{"formula": "WMoSe3S", "sg": "P-6m2, No. 187", "xc": "r²SCAN+rVV10", "rms displacement at 298 K (W, c) [Å]": 0.064, "rms displacement at 298 K (W, perpendicular to c) [Å]": 0.063, "rms displacement at 298 K (Mo, c) [Å]": 0.065, "rms displacement at 298 K (Mo, perpendicular to c) [Å]": 0.065, "rms displacement at 298 K (Se, c) [Å]": 0.070, "rms displacement at 298 K (Se, perpendicular to c) [Å]": 0.074}